Calculated properties

We ran PET-OMAD-S+D3(BJ) (machine-learned potential) on ordered Mg0.75Zn0.25S [Pm-3m] ((001) in-plane biaxial strain of -2.25%, no out-of-plane cell relaxation) and found that its strain energy per atom is 11.93 meV atom⁻¹ and its average in-plane stress (tensile positive) is -5.307 GPa.
When fluorite-type SiO2 [Fm-3m] is calculated with PBE, the E − E(Cc) is 1270 meV atom⁻¹.
We ran PBEsol on wurtzite magnesium monoxide (under uniaxial strain of +2.4% in the [0001] direction, other dimensions fixed) and found that its nearest-neighbor distance averaged over all atoms is 1.989 angstrom, its shortest bond length from Mg to its first coordination sphere is 1.989 angstrom and its distance from magnesium to the furthest atom in its first coordination sphere is 2.005 angstrom.
When 1T-hafnium(IV) selenide [P-3m1] (uniaxially strained by -0.5% along [11-20]) is calculated with PET-OMat-S+D3(BJ) (machine-learned potential) (remark: without LO-TO splitting), the maximum zone-center phonon frequency (no LO-TO splitting) is 222 cm⁻¹.
When Pb2ScNbO6 [Pmm2] is calculated with rev-vdW-DF2, the average volume per atom is 13.9 Å^3/atom.
When Ta2WMoSi8 [Cmm2] is calculated with MACE-MPA-0 (machine-learned potential), the average volume per atom is 14.0 Å^3/atom.
We ran LDA on Cs4SnPb3Br12 [Im-3m] (remark: doubtful: it includes the strain energy of another functional's geometry) and found that its E_form is -1.49 eV per atom.
When ordered InTe0.5Se0.5 [P6_3mc] is calculated with GW (G₀W₀@PBE), the calculated bandgap is 0.63 eV.